First-principles data

## monoclinic ZrGe2Si3N8 (Pm), neutral N-site vacancy (VN) (site 8 of 8), 42-atom simulation cell
PBEsol results
remark: doubtful: the moment doesn't fit the electron count, so bands are partly filled on this k-mesh
total spin moment ms of the cell: 0.667 μB
maximum local spin moment: 0.070 μB